{"formula": "w-AlN", "case": "carbon-on-nitrogen substitution (CN), charge 0, spin 1/2, about Cs symmetry, nucleus: Al with 3 N at 1.87 to 1.92 Å and 1 C at 1.95 Å, 1.95 Å from the atom with the most spin, mean of 2 alike", "xc": "DD-PBE0 on HSE06 geometries", "remark": "the isotropic part lacks core polarization", "isotropic hyperfine parameter a for ²⁷Al [MHz]": -6.10, "b(²⁷Al) = (A∥ − A_iso)/2 [MHz]": 5.62}
{"formula": "α-Al₂O₃", "case": "nitrogen–hydrogen complex (N_{O}–Hᵢ), charge -1, spin 1/2, about C1 symmetry, nucleus: Al with 6 O at 1.88 to 1.97 Å and 1 H at 1.93 Å, 1.93 Å from the atom with the most spin", "xc": "r2SCAN on HSE06 geometries", "remark": "this charge is never the stable one; the isotropic part lacks core polarization", "isotropic hyperfine parameter a for ²⁷Al [MHz]": -26.8, "b(²⁷Al) = (A∥ − A_iso)/2 [MHz]": 3.11}
{"formula": "α-quartz SiO₂", "case": "aluminum–carbon complex (AlSi–CSi), charge +1, spin 1, about C1 symmetry, nucleus: Al with 4 O at 1.68 to 1.81 Å, part of the defect, 3.56 Å from the atom with the most spin", "xc": "DD-PBE0 on HSE06 geometries", "remark": "the isotropic part lacks core polarization", "isotropic hyperfine parameter a for ²⁷Al [MHz]": -13.2, "b(²⁷Al) = (A∥ − A_iso)/2 [MHz]": -0.44}
{"formula": "m-HfO₂", "case": "aluminum–vacancy complex (AlHf–VO), charge +2, spin 1/2, on the O site with 3 Hf at a mean 2.08 Å, about C1 symmetry, nucleus: Al with 5 O at 1.85 to 1.91 Å, part of the defect, 1.86 Å from the atom with the most spin", "xc": "PBEsol on HSE06 geometries", "remark": "the isotropic part lacks core polarization", "isotropic hyperfine parameter a for ²⁷Al [MHz]": -23.6, "b(²⁷Al) = (A∥ − A_iso)/2 [MHz]": 0.96}